Simulation summary

HfPN₃ in Amm2, Si substituting for P, 1 in 6 / HSE06 (remark: doubtful) / net spin moment of the cell: 0.005 μB / largest spin moment on one atom: 0.014 μB
cubic strontium titanate, Lu substituting for Sr, 25% Lu / optB86b-vdW (remark: doubtful) / net spin moment of the cell: 0.004 μB / largest spin moment on one atom: 0.000 μB